DFT results

low-density a-InGaZnO₄ model with ρ = 5.24 g·cm⁻³, defect-free, melt-quenched sample 2 by HSE06 ΔSCF on r²SCAN geometries (remark: such values missed their lab check; a learned potential made the glass) => change in mean BE(O 1s) − mean BE(In 3d) vs. crystalline In₂O₃ 0.11 eV, offset of the mean oxygen 1s minus gallium 2p binding-energy difference from the crystalline beta-Ga₂O₃ value -0.25 eV, change in mean BE(O 1s) − mean BE(Zn 2p) vs. crystalline ZnO -0.26 eV